DFT results

amorphous SiO2 with a methylated surface, used as a model of SiOCH, having 2.8 Si-CH3 and 1.4 OH per square nanometer, reaction O-H* + SiH(NMe2)3 → O-SiH(NMe2)2* + HNMe2 (SiH(NMe2)3 = tris(dimethylamino)silane) at a full inhibitor layer of (dimethylamino)trimethylsilane (bound by SiMe3(NMe2) + H* → SiC3H9* + C2H7N; 0.7 per nm²), 1.45 nm² supercell, gas pressure 10 Pa by transition-state theory on rev-vdW-DF2//r2SCAN+rVV10 (remark: not checked against measurements; one patch of a glass that a learned potential made; the slab may have a lower form; with estimated vibrations) -> lg(k/s⁻¹) for the reaction starting from the adsorbed state, 250 °C -8.5
bare (0001) face of ruthenium, reaction [C6H17N2Si]* + RuCp2 → C5H5* + [C6H17N2Si]Ru(C5H5)* (RuCp2 = bis(cyclopentadienyl)ruthenium) at a full inhibitor layer of bis(dimethylamino)dimethylsilane (bound by SiMe2(NMe2)2 → SiC6H17N2* + ½ H2; 1.9 per nm²), less one molecule per cell,, 1.57 nm² supercell, gas pressure 10 Pa by transition-state theory on r2SCAN+rVV10 (remark: not checked against measurements; from a constrained structure, not a true saddle; with estimated vibrations) -> lg(k/s⁻¹) for the reaction starting from the adsorbed state, 250 °C -0.9
amorphous HfO2 film surface with an areal OH density of 6.7/nm², reaction O-[C3H9Si]* + InCp → O-In* + [C3H9Si]C5H5 (InCp = (cyclopentadienyl)indium) at a full inhibitor layer of (dimethylamino)trimethylsilane (bound by SiMe3(NMe2) + H* → SiC3H9* + C2H7N; 2.5 per nm²), 1.19 nm² supercell, gas pressure 10 Pa by transition-state theory on HSE06-D3(BJ)//r2SCAN+rVV10 (remark: not checked against measurements; a higher saddle may lie on the way; from a constrained structure, not a true saddle; one patch of a glass that a learned potential made; with estimated vibrations) -> lg(k/s⁻¹) for the reaction starting from the adsorbed state, 250 °C -14.0
amorphous Al2O3 film surface with an areal OH density of 7.2/nm², reaction Ru(dmpd)2 → Ru(dmpd)* + dmpd* (Ru(dmpd)2 = bis(2,4-dimethylpentadienyl)ruthenium), 2.22 nm² supercell, gas pressure 10 Pa by transition-state theory on ωB97M-V//r2SCAN+rVV10 (remark: r2SCAN+rVV10 missed its lab check on sticking probabilities; a higher saddle may lie on the way; an approximate top, which may be no true saddle; one patch of a glass that a learned potential made; other bonds change too; the slab has a lower form; with estimated vibrations) -> lg(k/s⁻¹) for the reaction starting from the adsorbed state, 250 °C -13.8
bare (111) face of copper, reaction RuO4 → RuO3* + O* at a full inhibitor layer of butyltrihydroxysilane (bound by Si(nBu)(OH)3 → SiC4H11O3* + ½ H2; 5.4 per nm²), 1.48 nm² supercell, gas pressure 10 Pa by transition-state theory on rev-vdW-DF2//r2SCAN+rVV10 (remark: not checked against measurements; a higher saddle may lie on the way; from a constrained structure, not a true saddle; the inhibitors move aside, over an unknown barrier; the reference layer relaxed to a lower form; with estimated vibrations) -> lg(k/s⁻¹) for the reaction starting from the adsorbed state, 250 °C -17.0
W(110) surface covered by half a monolayer of oxygen on triply coordinated sites in a (2×1) pattern, reaction Hf(NMe2)4 → Hf(NMe2)3* + NMe2* (Hf(NMe2)4 = tetrakis(dimethylamido)hafnium) at a full inhibitor layer of butanethiol (bound by BuSH → C4H9S* + ½ H2; 5.3 per nm²), 1.70 nm² supercell, gas pressure 10 Pa by transition-state theory on optB88-vdW//r2SCAN+rVV10 (remark: not checked against measurements; from a constrained structure, not a true saddle; with estimated vibrations) -> lg(k/s⁻¹) for the reaction starting from the adsorbed state, 250 °C -52.5
β-Si3N4(0001) with 6.0 OH and 6.0 NH per nm², carrying the product of Ru(chd)(CO)3 → Ru(chd)(CO)2* + CO, reaction Ru(chd)(CO)2* + H2 → Ru(chd)(CO)(H2)* + CO, 1.50 nm² supercell, gas pressure 10 Pa by transition-state theory on HSE06-D3(BJ)//r2SCAN+rVV10 (remark: not checked against measurements; the reference surface relaxed to a lower form; the slab has a lower form; with estimated vibrations) -> lg(k/s⁻¹) for the reaction starting from the adsorbed state, 250 °C -4.6
clean TiN(100), reaction [C4H7O]* + MoO2Cl2 → Cl* + [C4H7O]MoO2Cl* at a full inhibitor layer of butanal (bound by butanal → C4H7O* + ½ H2; 5.6 per nm²), 1.78 nm² supercell, gas pressure 10 Pa by transition-state theory on rev-vdW-DF2//r2SCAN+rVV10 (remark: not checked against measurements; from a constrained structure, not a true saddle; its electronic state is in doubt; the top may be a constrained point on the way into the layer; with estimated vibrations) -> lg(k/s⁻¹) for the reaction starting from the adsorbed state, 400 °C 2.2
bare (110) face of molybdenum, reaction MoO2Cl2 → MoO2Cl* + Cl* at a full inhibitor layer of CF3C2H4SH (bound by CF3C2H4SH → C3H4SF3* + ½ H2; 5.9 per nm²), less one molecule per cell,, 1.54 nm² supercell, gas pressure 10 Pa by transition-state theory on optB88-vdW//r2SCAN+rVV10 (remark: not checked against measurements; from a constrained structure, not a true saddle; the rate leaves out the wait in a deeper state, so may be far too fast; the reference layer relaxed to a lower form; the top may be a constrained point on the way into the layer; the top of the way in, as none of the reaction's own was located; with estimated vibrations) -> lg(k/s⁻¹) for the reaction starting from the adsorbed state, 400 °C 7.1